Formula, Space group, Case, Method, Remark, Surface energy [J/m2]
tetragonal Zr5Sc4(110) surface, I4/mmm, 20.2 Å thick film, HSE06, doubtful: it includes the strain energy of another functional's geometry, 1.13
orthorhombic NaC (sodium carbide), Immm, "(010) face, 10.8 Å thick film", r²SCAN, -, 0.56